Task: estimate the r²SCAN+rVV10 result for a single C adatom on Al(100).
Answer: d(ad–Al), shortest, most stable site 2.04 angstrom, Δz from the clean surface's topmost atom, at the most stable binding site 0.05 angstrom and size of the adatom's Hirshfeld spin moment at its lowest-energy binding site 0.00 μ_B